With PBEsol on r2SCAN+rVV10 geometries, we obtain for a vacuum-separated HfO2 (111) slab containing 6 cation planes and constructed from the non-centrosymmetric orthorhombic structure (space group Pca2_1) (P ∥ c, 1 × (OH⁻ at +P, H⁺ at −P), 2 Al_Hf + 1 V_O per 45 Å² cell, dopants in the −P surface cation layer) (remark: not checked against measurements; includes a lasting rearrangement of the host) an Al solution energy referenced to α-Al2O3 and m-HfO2 of 0.624 eV per Al.